1. monoclinic HfVO4 (No. 12): B3LYP calculated largest energy gap near the Fermi level 3.216 eV, calculated electronic gap between occupied and empty levels 3.216 eV, largest on-site spin moment 0.783 μ_B